DFT results

- decomposition of surface-bound MoO2Cl2 to surface-bound MoOCl2 and O on Mo(110) with 5.3 coadsorbed H atoms per nm², cell cross-section 1.12 nm^2: RPBE//rev-vdW-DF2 (remark: it may split as it lands) activation energy from the adsorbed reactant 0.20 eV
- reaction Ir(MeCp)(chd)* → Ir(cyclo[CH2CHCHCHCHCH])(MeCp)* + H* on Ir(111) precovered with 1.2 (MeCp) per nm², 1.61 nm² cell, chd: 1,3-cyclohexadiene: r2SCAN+rVV10//rev-vdW-DF2 (remark: the same calculation in rev-vdW-DF2 missed its lab check on clean surfaces' barriers) activation energy from the adsorbed reactant 0.40 eV